First-principles data

formula, case, theory, remark, ΔG of the product complex vs. separated reactants (25 °C) [kJ/mol]
Si-O bond breaking by HF(aq) plus H3O⁺(aq) in SiO2 modeled as a Si(OSiH3)F2-OSiH3 cluster, "3 further explicit waters, etchant at 1 mol/L, its parts already together, associative path", r2SCAN-D4/SMD//B3LYP-D4, this method missed its lab check, 35.8
"Si–N bond scission in Si(NH2)3-N(CH3)2, a molecular model of SiCN, via acidic hydrolysis with H3O⁺ in water", "3 further explicit waters, etchant at 1 mol/L, associative path", LC-ωPBE-D3(BJ)/SMD//B3LYP-D4, this method missed its lab check, -152.6
OH⁻ attack on a SiH2(OH)-Ge(GeH3)3 cluster representing SiGe with Si–Ge bond rupture in aqueous medium, "3 further explicit waters, etchant at 1 mol/L, associative path", PBE0-D3(BJ)/SMD//B3LYP-D4, this method missed its lab check, -61.0
cleavage of the Si–Si bond in the Si cluster model Si(OH)3-SiH3 by NH3 in water, "3 further explicit waters, etchant at 1 mol/L, associative path", PBE0-D3(BJ)/SMD//B3LYP-D4, this method missed its lab check, -45.7
Si–O bond cleavage in Si(OH)3-OAl(OH)2(H2O) (aluminum silicate cluster model) by H3PO4 in aqueous solution, "3 further explicit waters, etchant at 1 mol/L, associative path", ωB97M-V/SMD//B3LYP-D4, "this method missed its lab check; includes the metal's uptake of water; the metal may hold too few waters; forms with a further bridge, which can be much lower, were left out", -2.3
aqueous cleavage of the Si-Si bond of SiH3-SiH3 (a cluster model of silicon) by OH⁻ with N(CH3)4⁺, "3 further explicit waters, etchant at 1 mol/L, its parts already together, associative path", r2SCAN-D4/SMD//B3LYP-D4, this method missed its lab check, -73.7
cleavage of the Si–Si bond in the Si cluster model SiH2(OH)-SiH2OH by HF in water, "3 further explicit waters, etchant at 1 mol/L, associative path", DLPNO-CCSD(T)/CBS//B3LYP-D4 plus ωB97M-V/SMD solvation, this method missed its lab check, -116.9
"Si–O bond scission in Si(OH)3-OSi(OH)3, a molecular model of SiO2, via acidic hydrolysis with H3O⁺ in water", "4 further explicit waters, etchant at 1 mol/L, associative path", LC-ωPBE-D3(BJ)/SMD//B3LYP-D4, "this method missed its lab check; probably too high, as the hydronium must stay beside the bond", 36.7
Si-Si bond cleavage by aqueous HF2⁻ in the Si(OSiH3)2(SiH3)-SiH3 cluster model of silicon beneath its native oxide, "3 further explicit waters, etchant at 1 mol/L, associative path", ωB97M-V/C-PCM//B3LYP-D4, this method missed its lab check, -117.8
OH⁻ attack on a Si(OH)3-SnH3 cluster representing SiGeSn with Si–Sn bond rupture in aqueous medium, "3 further explicit waters, etchant at 1 mol/L, associative path", r2SCAN-D4/SMD//B3LYP-D4, this method missed its lab check, -100.2
aqueous-phase rupture of the Si–O linkage by H2O in aluminum silicate modeled as the cluster Si(OH)3-OAl(OH)2(H2O), "3 further explicit waters, in pure water, associative path", ωB97M-V/SMD//B3LYP-D4, "this method missed its lab check; includes the metal's uptake of water; the metal may hold too few waters; forms with a further bridge, which can be much lower, were left out", 11.7
aqueous-phase Si–C bond cleavage by H2O in a SiF3-CH3 cluster model of low-k organosilicate glass, "2 further explicit waters, in pure water, associative path", r2SCAN-D4/SMD//B3LYP-D4, this method missed its lab check, -71.4
the aqueous cleavage of the Sc-N bond of Sc(OH)2(H2O)-NHSc(OH)2(H2O) (a cluster model of ScN) by H2O2 (keeping its O-O bond), "3 further explicit waters, etchant at 1 mol/L, a path on which the metal first binds the new group", LC-ωPBE-D3(BJ)/SMD//B3LYP-D4, "this method missed its lab check; includes the metal's uptake of water; the metal may hold too few waters; forms with a further bridge, which can be much lower, were left out", -102.5
"reaction SiF3-OSiH3 + HF + CH3COOH (aq, Si-O cleavage, SiO2 cluster model)", "3 further explicit waters, etchant at 1 mol/L, its parts already together, associative path", ωB97M-V/SMD//B3LYP-D4, this method missed its lab check, 6.3
cleavage by aqueous HF2⁻ of the Si–O bond in the PSG cluster model SiF3-OPO(OH)2, "3 further explicit waters, etchant at 1 mol/L, associative path", r2SCAN-D4/SMD//B3LYP-D4, this method missed its lab check, -110.9
HF-mediated In–P bond scission in the InP model cluster InCl2(H2O)-PH2 in water, "3 further explicit waters, etchant at 1 mol/L, a path on which the metal first binds the new group", PBE0-D3(BJ)/SMD//B3LYP-D4, this method missed its lab check; includes the metal's uptake of water; the metal may hold too few waters, 28.3
breaking of the silicon-silicon bond in SiF3-Si(SiH3)3 (a molecular model of silicon) by liquid water, "3 further explicit waters, in pure water, associative path", ωB97M-V/C-PCM//B3LYP-D4, this method missed its lab check, -68.9
the aqueous cleavage of the Si-Si bond of SiH2(OH)-SiH2BH3⁻ (a cluster model of boron-doped silicon) by OH⁻, "3 further explicit waters, etchant at 1 mol/L, associative path", DLPNO-CCSD(T)/CBS//B3LYP-D4 plus ωB97M-V/SMD solvation, this method missed its lab check; continuum solvation is poor at so high a charge, -107.9
F⁻ attack on a Si(OH)3-GeH3 cluster representing SiGe with Si–Ge bond rupture in aqueous medium, "3 further explicit waters, etchant at 1 mol/L, associative path", ωB97M-V/C-PCM//B3LYP-D4, this method missed its lab check, -65.7
aqueous cleavage of the Si-O bond of SiF2-O in the ring SiF2O(SiH2O)3 (a cluster model of SiO2) by water (helped by H3PO4), "3 further explicit waters, etchant at 1 mol/L, associative path", r2SCAN-D4/SMD//B3LYP-D4, this method missed its lab check, 21.6
acid hydrolysis of the Si–N bond in the silicon nitride cluster model Si(NH2)3-NH2 by H3O⁺ in aqueous solution, "3 further explicit waters, etchant at 1 mol/L, associative path", r2SCAN-D4/SMD//B3LYP-D4, this method missed its lab check, -144.0
breaking of the silicon-silicon bond in Si(OH)3-SiH3 (a molecular model of silicon) by the F⁻ ion in water, "6 further explicit waters, etchant at 1 mol/L, associative path", r2SCAN-D4/SMD//B3LYP-D4, this method missed its lab check, -98.4
HF-mediated Ga–Sb bond scission in the GaSb model cluster GaCl2(H2O)-SbH2 in water, "3 further explicit waters, etchant at 1 mol/L, a path on which the metal first binds the new group", LC-ωPBE-D3(BJ)/SMD//B3LYP-D4, this method missed its lab check; includes the metal's uptake of water; the metal may hold too few waters, -11.3
Si–N scission of a water-solvated silicon nitride cluster (Si(NH2)3-NH2) by HF in combination with the H3O⁺ cation, "3 further explicit waters, etchant at 1 mol/L, its parts already together, associative path", PBE0-D3(BJ)/SMD//B3LYP-D4, this method missed its lab check, -203.2